Computed values

At the r2SCAN on HSE06 geometries level, B on Si's site next to B on Si's site in alpha-quartz SiO2 in P3221 (charge -1, spin 1/2, about C1 symmetry, nucleus: O with 1 B at 1.44 Å and 1 Si at 1.60 Å, 2.39 Å from the atom with the most spin) (remark: in a test radical the isotropic part was over 25% off the all-electron value) shows a ¹⁷O A$_{iso}$ of -17.2 MHz and a ¹⁷O anisotropic HFCC A$_{aniso}$ (A∥ = A$_{iso}$ + 2A_aniso) of -7.92 MHz.
At the DFT-HSE06 level, Ti on Hf's site in monoclinic HfO2 in P21/c (charge -1, spin 1/2, about C1 symmetry, nucleus: O with 1 Ti at 2.03 Å and 2 Hf at 2.03 to 2.09 Å, 2.03 Å from the atom with the most spin) shows a ¹⁷O A$_{iso}$ of 4.50 MHz, a ¹⁷O anisotropic HFCC A$_{aniso}$ (A∥ = A$_{iso}$ + 2A_aniso) of -1.92 MHz, a C$_{Q}$(¹⁷O) of -1.10 MHz, an asymmetry parameter of the electric-field-gradient (EFG) tensor of 0.79, a spin density integrated over the atom's Voronoi cell of 0.013 electrons and a local s-channel spin population (PAW-sphere projection) of -0.001 electrons.
At the DFT-HSE06 level, N on the O site ($\mathrm{N_{O}}$) in θ-aluminum oxide in C2/m (charge +2, spin 1/2, on the O site with 3 Al at a mean 1.83 Å, about C1 symmetry, nucleus: O with 3 Al at 1.76 to 1.87 Å, 2.56 Å from the atom with the most spin) shows a ¹⁷O A$_{iso}$ of -7.48 MHz, a ¹⁷O anisotropic HFCC A$_{aniso}$ (A∥ = A$_{iso}$ + 2A_aniso) of -4.66 MHz, a C$_{Q}$(¹⁷O) of 2.93 MHz, an asymmetry parameter of the electric-field-gradient (EFG) tensor of 0.46, a spin density integrated over the atom's Voronoi cell of 0.025 electrons and a local s-channel spin population (PAW-sphere projection) of 0.001 electrons.